Simulation summary

corundum (alumina), Hf_Al–Si_Al center, lowest-energy structure taken separately for each charge; HSE06 hybrid DFT (remark: not checked against measurements); formation energy change ΔE_form of the defect in charge state 0 for a -1.5% hydrostatic change in cell volume: 406 meV; formation energy change ΔE_form of the defect in charge state 0 for a +1.5% hydrostatic change in cell volume: -396 meV; strain-induced shift in formation energy under -2% in-plane biaxial strain on (001), charge state q = 0: 957 meV; strain-induced shift in formation energy under +2% in-plane biaxial strain on (001), charge state q = 0: -919 meV; change in defect formation energy at -1% strain under uniaxial stress along [100] for charge state 0, most favorable orientation: 164 meV; change in defect formation energy at +1% strain under uniaxial stress along [100] for charge state 0, most favorable orientation: -164 meV